Compound  Space group  System  lab value  Method  Remark  Result
Li3O2  P63/mmc  -  -  r²SCAN  the magnetic order is undecided  magnetization M 0.20 μB/atom
hexagonal BaNi2SiO6  P-6m2  -  -  r2SCAN+U  the magnetic order is undecided  max. atomic moment 1.68 μB; volume magnetization μ_0M 0.00 T; absolute value of the spin polarization at E_F 0.00 %; ferromagnetic stabilization energy relative to the lowest competing magnetic order -4 meV per magnetic atom
orthorhombic silicon monoselenide  P2221  -  -  r2SCAN+rVV10  -  cell volume per atom 23.8 Å^3/atom
MnPtSi2  P21/m  double counting: fixed, bands: pbesol, kelvin: 600  -  PBEsol+DMFT at 600 K with a fixed double counting  -  magnetic-ion share of the DMFT DOS at the gap edge where that share is smaller (0 if gapless or if a wide band sets the gap) 0.00 %
monoclinic RbTlS3  P21  -  -  r2SCAN+rVV10  -  ΔH_f -0.58 eV atom⁻¹
monoclinic YRh(BO3)2  C2/c  -  -  r²SCAN  -  ΔH_f -2.52 eV atom⁻¹
monoclinic arsenic monofluoride  P21  -  -  r2SCAN+rVV10  -  calculated E_gap 0.00 eV
Pt2Si3  P63/mmc  no spin  -  r²SCAN  -  density ρ 9.91 g/cm³; energy of cohesion 5.61 eV atom⁻¹; density of states at the Fermi level 0.243 per eV per atom
orthorhombic Cu2C  Pnnm  -  -  r²SCAN  -  cell volume per atom 10.7 Å^3/atom
trigonal Ho2CrO2S4  P-3m1  -  -  r2SCAN+rVV10  4f moments left out; the magnetic order is undecided  magnetization M 0.33 μB/atom
tetragonal Ta5Mo2C5  I4/mmm  -  -  r²SCAN  -  cell volume per atom 12.0 Å^3/atom
orthorhombic Pd3Te2  Pnn2  -  Pd3Te2 (Rh3Te2 type, Cmcm): density = 9.87 g/cm³ (X-ray density, X-ray diffraction)  r2SCAN+rVV10  -  density ρ 8.93 g/cm³; energy of cohesion 3.99 eV atom⁻¹; density of states at the Fermi level 0.361 per eV per atom
Sr3Sc3Sb4  P21/m  -  -  r²SCAN  the magnetic order is undecided  max. atomic moment 0.59 μB; volume magnetization μ_0M 0.00 T; absolute value of the spin polarization at E_F 0.00 %; ferromagnetic stabilization energy relative to the lowest competing magnetic order -1 meV per magnetic atom
orthorhombic Fe4O5  Cmcm  -  -  r2SCAN+U  -  shear elastic modulus 69 GPa; modulus of elasticity 186 GPa
monoclinic BiGaO3  Pc  -  -  HSE06  -  integrated molar absorption coefficient of the strongest IR line at the HSE06 level 777 km/mol per formula unit; summed intensity of all IR-active modes per unit volume with the HSE06 hybrid functional 65.07 km/mol per Å³; relative contribution of the most intense peak to the total infrared intensity at the HSE06 level 18 %; HSE06 maximum zone-center phonon frequency without the non-analytical term correction 721 cm⁻¹
cubic Sr2FeRuO6  Fm-3m  -  -  r²SCAN  -  magnetization M 0.00 μB/atom